Calculated properties

According to r2SCAN+U, PuGeF6 (No. 166) has a plutonium 6d occupation number per atom of 1.1, an occupied Pu 6d band centre relative to the VBM of -4.63 eV, a plutonium 5f occupation number per atom of 4.7, an occupied Pu 5f band centre relative to the VBM of -2.02 eV, a germanium 4s occupation number per atom of 1.8 and an occupied Ge 4s band centre relative to the VBM of -4.43 eV.